Calculated properties

compound; theory; remark; result
amorphous Ta2O5 on monolayer MoS2; DFT (r2SCAN); "a learned potential made the glass; this method failed its lab check"; "dielectric layer mass density 6.855 g/cc; high-frequency dielectric constant of the insulator 3.909"
VIr3 on GaN(0001); r²SCAN with HSE06 band edges; this method failed its lab check; "n-type barrier height 1.44 eV; p-type barrier height 1.71 eV"
Pd(001)/Ta2O5(110); r²SCAN+rVV10; -; separation between the metal and substrate slabs 1.96 angstrom
Ti3AlC2 contact on 6H-SiC(000-1); r²SCAN with HSE06 band edges; this method failed its lab check; "n-type barrier height 0.32 eV; p-type barrier height 2.59 eV"